formula; space group; system; theory; remark; result
cubic Y2O3; Ia-3; N on O's site next to interstitial H, charge +1, spin 1/2, about C1 symmetry, nucleus: O with 4 Y at 2.19 to 2.31 Å, 4.55 Å from the atom with the most spin; r2SCAN on HSE06 geometries; "this charge is never the stable one; in a test radical the isotropic part was over 25% off the all-electron value"; "isotropic ¹⁷O hyperfine coupling a -5.88 MHz; axial ¹⁷O hyperfine coupling b (A∥ = a + 2b) -5.85 MHz"
amorphous HfO₂ surface at a coverage of 6.7 OH per nm²; -; "Hf atom (in C6H17HfN2O; bonded to O and 2 N, and to 3 O of the surface) of the adsorbed product of the step O-Hf(NEtMe)3* + H2O → O-Hf(NEtMe)2(OH)* + HNEtMe (earlier: Hf(NEtMe)4 binds at O-H and loses NEtMe as HNEtMe), coverage 0.84 per nm²"; r2SCAN ΔSCF on r2SCAN+rVV10 geometries; "not checked against measurements; one small patch, and a learned potential made the glass; the product may have lower forms; less sure for a transition metal in a compound"; "core-level Hf 4f7/2 binding-energy shift (relative to Hf bonded to 4 N in gaseous Hf(NEtMe)4) -0.21 eV; initial-state part of the Hf 4f7/2 shift (relative to Hf bonded to 4 N in gaseous Hf(NEtMe)4) 0.43 eV; final-state (screening) part of the Hf 4f7/2 shift (relative to Hf bonded to 4 N in gaseous Hf(NEtMe)4) -0.64 eV"
alpha-quartz GeO₂; P3₁21; aluminum atom occupying a germanium lattice site (AlGe), net spin 2 μB at charge +1 and 1 μB at charge 0, in a metastable form at charge +1; HISS; this method missed its lab check; "transition level above valence band (+1/0) 1.08 eV; transition level below conduction band (+1/0) 5.83 eV"
AlN; -; boron–lithium complex (BAl–LiAl), charge 0, spin 1, about C1 symmetry, nucleus: N with 3 Al at 1.89 to 1.90 Å and 1 Li at 2.27 Å, 3.46 Å from the atom with the most spin; HSE06; -; net p spin on the atom (in its PAW sphere) 0.477 electrons